Q: What does r²SCAN+rVV10 give for Nb3Se8Cl4 (P-1)?
A: The density is 4.72 g cm⁻³, the signed distance to the hull of all other phases (positive above) is 22 meV/atom and the cohesive energy is 4.12 eV/atom.

Q: What does r2SCAN give for BaSc3S4 (I4/mmm) (no spin)?
A: The density is 3.87 g cm⁻³, the cohesive energy is 5.12 eV/atom and the density of states at the Fermi level is 0.585 per eV per atom.